We ran r2SCAN meta-GGA on rock-salt MgSe (Fm-3m) (at 4.5 GPa) and found that its mean lattice thermal conductivity at 300 K is 18.50 W/(m K) and its mean lattice thermal conductivity at 300 K with a single isotope of each element is 19.36 W/(m K).
When rhombohedral ordered MgS0.5Se0.5 (R-3m, rhombohedral) (+1% biaxial strain in the (0001) plane, other dimensions held) is calculated with optB88-vdW, the energy relative to the unstrained cell is 1.510 meV/atom and the mean in-plane stress, positive in tension is 1.563 GPa.